- BeLiKTe2 (space group P3m1): LAK effective mass of electrons 0.22 m₀
- ZnBeGe2N4 (space group I-4): DFT (PBEsol) ΔHf -0.5 eV per atom
- SnB2TiS6 (space group R-3), -0.5% (0001) biaxial strain: PET-OMat-S (machine-learned potential) lowest optical phonon frequency at Γ (imaginary shown as negative) 32.34 cm⁻¹
- AuPt3 (space group P4/mmm): hybrid DFT (HSE06) N(E) within ~0.2 eV of EF 0.960 states/eV per atom, ⟨vF⟩ 4.558 10⁵ m/s
- Fr4Na4Te3Se (space group I4mm), +1% uniaxial strain along [110]: DFT (PBEsol) strain energy Es 0.284 meV per atom, longitudinal stress in uniaxial tension (+) or compression (−) 0.233 GPa
- CuGeAsTe (space group R3m): DFT-LDA ΔHf 0.0 eV per atom
- wolframite-type NbScO4, +3% (001) biaxial strain: r2SCAN+D3(BJ) volume 12 Å^3/atom
- Zn3CdSe3Te (space group Pmm2), -1.2% axial strain in the [010] direction: DFT-LDA volume 24 Å^3/atom
- TaHf3C (space group Pm-3m): HISS volume 18 Å^3/atom
- In4S4TeSe (space group Imm2), shear strain of +4.5% between the [010] and [001] directions: DFT (PBEsol) calculated bandgap energy 1.5 eV
- AlBr2I (space group Cmcm): DFT (r2SCAN) (remark: without LO-TO splitting) ω_max(Γ) 320 cm⁻¹
- Rb2Cs2OAt2 (space group I4/mmm): PET-MAD-S 1.6+D3(BJ) (machine-learned potential) lowest optical phonon frequency at Γ (imaginary shown as negative) 27.56 cm⁻¹
- GaMn (space group Cmcm): DFT (r2SCAN) calculated bandgap energy 0.0 eV
- PbAlSc3 (space group Pm-3m): PET-OMAD-S (machine-learned potential) ΔHf 0.1 eV per atom
- Hg4Se3S (space group Amm2), -4.5% uniaxial strain along [010], other dimensions held: MACE-MPA-0 (machine-learned potential) (remark: without LO-TO splitting) ω_max(Γ) 227 cm⁻¹
- Be2LiNaAs2 (space group P-3m1): MACE-MPA-0 (machine-learned potential) elastic modulus C44 25.21 GPa, Poisson's ratio (Voigt–Reuss–Hill average) 0.225, aggregate compressional wave velocity VP 5.716 km/s, polycrystalline shear wave velocity 3.405 km/s, ΘD (elastic) 434.8 K